DFT results

| formula | system | functional | remark | result |
|---|---|---|---|---|
| CH<sub>2</sub>NH* → CH<sub>2</sub>N* + H* on Si-terminated HfSi(210) (b < c < a) | - | harmonic transition-state theory on RPBE//rev-vdW-DF2 | - | log₁₀ of the forward rate constant k<sub>f</sub> (s⁻¹) at 200 °C 3.2; log₁₀ of the forward rate constant k<sub>f</sub> (s⁻¹) at 300 °C 5.0; log₁₀ of the forward rate constant k<sub>f</sub> (s⁻¹) at 400 °C 6.3; 300 °C reverse rate constant per site at unit coverages, log10(k/s⁻¹) 2.7; log10 of the reactive sticking coefficient at 300 °C -4.3 |
| dissociation step *SiI<sub>2</sub>(CH<sub>3</sub>)<sub>2</sub> → *SiI<sub>2</sub>CH<sub>3</sub> + *CH<sub>3</sub> on the (110) facet of Mo | - | harmonic transition-state theory on optB88-vdW//rev-vdW-DF2 | the same calculation in rev-vdW-DF2 missed its lab check on barriers; the path may rise further; it probably has a faster way to split; only an estimate, as no saddle converged; further bonds break past the saddle | log₁₀ of the forward rate constant k<sub>f</sub> (s⁻¹) at 200 °C 8.5; log₁₀ of the forward rate constant k<sub>f</sub> (s⁻¹) at 300 °C 9.1; log₁₀ of the forward rate constant k<sub>f</sub> (s⁻¹) at 400 °C 9.5; 300 °C reverse rate constant per site at unit coverages, log10(k/s⁻¹) 5.8; log10 of the reactive sticking coefficient at 300 °C 0.0 |
| CH<sub>3</sub>CH<sub>2</sub>CH<sub>3</sub>(ads) → CH<sub>3</sub>CHCH<sub>3</sub>(ads) + H(ads) on Al-terminated γ-TiAl(110) | - | harmonic transition-state theory on r2SCAN+rVV10//rev-vdW-DF2 | the same calculation in rev-vdW-DF2 missed its lab check on barriers; the slab's lower magnetic state isn't used | log₁₀ of the forward rate constant k<sub>f</sub> (s⁻¹) at 200 °C -2.5; log₁₀ of the forward rate constant k<sub>f</sub> (s⁻¹) at 300 °C 0.0; log₁₀ of the forward rate constant k<sub>f</sub> (s⁻¹) at 400 °C 1.7; 300 °C reverse rate constant per site at unit coverages, log10(k/s⁻¹) 2.0; log10 of the reactive sticking coefficient at 300 °C -13.1 |
| AlHI* → AlI* + H* on Al/Ni-terminated NiAl(110) | - | harmonic transition-state theory on RPBE//rev-vdW-DF2 | - | log₁₀ of the forward rate constant k<sub>f</sub> (s⁻¹) at 200 °C 12.6; log₁₀ of the forward rate constant k<sub>f</sub> (s⁻¹) at 300 °C 12.7; log₁₀ of the forward rate constant k<sub>f</sub> (s⁻¹) at 400 °C 12.8; 300 °C reverse rate constant per site at unit coverages, log10(k/s⁻¹) 11.3 |
| reaction Ru(EtCp)2* → Ru(EtCp)* + (EtCp)* on Ru(0001) precovered with 0.6 (EtCp) per nm² | in-plane cell area 1.59 nm² | harmonic transition-state theory on RPBE//rev-vdW-DF2 | DFT didn't follow the whole path; may be too fast, as any rise to the separated fragments isn't counted; the reactant is unbound in this method, so this means little | log₁₀ of the forward rate constant k<sub>f</sub> (s⁻¹) at 200 °C -5.9; log₁₀ of the forward rate constant k<sub>f</sub> (s⁻¹) at 300 °C -2.6; log₁₀ of the forward rate constant k<sub>f</sub> (s⁻¹) at 400 °C -0.3 |
| C<sub>2</sub>H<sub>5</sub>* → C<sub>2</sub>H<sub>4</sub>* + H* on Co/Si-terminated CoSi<sub>2</sub>(110) | - | harmonic transition-state theory on rev-vdW-DF2 | this method missed its lab check on barriers; the barrier may be too low, as DFT didn't follow the whole path | log₁₀ of the forward rate constant k<sub>f</sub> (s⁻¹) at 200 °C 6.1; log₁₀ of the forward rate constant k<sub>f</sub> (s⁻¹) at 300 °C 7.2; log₁₀ of the forward rate constant k<sub>f</sub> (s⁻¹) at 400 °C 8.0; 300 °C reverse rate constant per site at unit coverages, log10(k/s⁻¹) 6.2 |
| splitting of chemisorbed CH<sub>3</sub>F into adsorbed CH<sub>3</sub> and a fluorine adatom on Al-terminated Al<sub>3</sub>Ti(110) | - | harmonic transition-state theory on optB88-vdW//rev-vdW-DF2 | the same calculation in rev-vdW-DF2 missed its lab check on barriers | log₁₀ of the forward rate constant k<sub>f</sub> (s⁻¹) at 200 °C 8.5; log₁₀ of the forward rate constant k<sub>f</sub> (s⁻¹) at 300 °C 9.2; log₁₀ of the forward rate constant k<sub>f</sub> (s⁻¹) at 400 °C 9.8; 300 °C reverse rate constant per site at unit coverages, log10(k/s⁻¹) -8.0; log10 of the reactive sticking coefficient at 300 °C -3.0 |
| the reaction CH3N(CH3)CH2C(CH3)(O)O* → CH3N(CH3)CHC(CH3)(O)O* + H* on Cu(111) | - | harmonic transition-state theory on rev-vdW-DF2 | this method missed its lab check on barriers | log₁₀ of the forward rate constant k<sub>f</sub> (s⁻¹) at 200 °C 5.8; log₁₀ of the forward rate constant k<sub>f</sub> (s⁻¹) at 300 °C 7.3; log₁₀ of the forward rate constant k<sub>f</sub> (s⁻¹) at 400 °C 8.4; 300 °C reverse rate constant per site at unit coverages, log10(k/s⁻¹) 11.1 |
| the reaction Rh(C2H4)2(Cp)* + O* → Rh(C2H4)2* + cyclo[CH(O)CHCHCHCH]* on Rh(211) | - | harmonic transition-state theory on rev-vdW-DF2 | this method missed its lab check on barriers; the barrier may be far too high, as the path may not begin at the reactant's lowest pose; only an estimate, as no saddle converged | 200 °C forward rate constant per site at unit coverages, log10(k/s⁻¹) 5.4; 300 °C forward rate constant per site at unit coverages, log10(k/s⁻¹) 6.8; 400 °C forward rate constant per site at unit coverages, log10(k/s⁻¹) 7.8 |
| the reaction Ir(cod)(Cp)* → Ir(Cp)* + cod* on Ir(111) | cod: 1,5-cyclooctadiene | harmonic transition-state theory on r2SCAN+rVV10//rev-vdW-DF2 | the same calculation in rev-vdW-DF2 missed its lab check on barriers; DFT didn't follow the whole path | log₁₀ of the forward rate constant k<sub>f</sub> (s⁻¹) at 200 °C -4.0; log₁₀ of the forward rate constant k<sub>f</sub> (s⁻¹) at 300 °C -0.9; log₁₀ of the forward rate constant k<sub>f</sub> (s⁻¹) at 400 °C 1.3; 300 °C reverse rate constant per site at unit coverages, log10(k/s⁻¹) -22.3; log10 of the reactive sticking coefficient at 300 °C -5.1 |
| the reaction Mo((CH3)3CN)(NH3)* → Mo(NH3)* + (CH3)3CN* on Mo/N-terminated β-Mo2N(001) | - | harmonic transition-state theory on RPBE//rev-vdW-DF2 | the program warned about an electronic state; the barrier may be too low, as DFT didn't follow the whole path | log₁₀ of the forward rate constant k<sub>f</sub> (s⁻¹) at 200 °C 6.6; log₁₀ of the forward rate constant k<sub>f</sub> (s⁻¹) at 300 °C 7.9; log₁₀ of the forward rate constant k<sub>f</sub> (s⁻¹) at 400 °C 8.8; 300 °C reverse rate constant per site at unit coverages, log10(k/s⁻¹) 8.8 |
| reaction CH3NH2* → CH3* + NH2* on Si/Ti-terminated C54-TiSi2(131) (axes a < b < c) | - | harmonic transition-state theory on rev-vdW-DF2 | this method missed its lab check on barriers | log₁₀ of the forward rate constant k<sub>f</sub> (s⁻¹) at 200 °C -6.0; log₁₀ of the forward rate constant k<sub>f</sub> (s⁻¹) at 300 °C -2.8; log₁₀ of the forward rate constant k<sub>f</sub> (s⁻¹) at 400 °C -0.5; 300 °C reverse rate constant per site at unit coverages, log10(k/s⁻¹) -6.2; log10 of the reactive sticking coefficient at 300 °C -5.4 |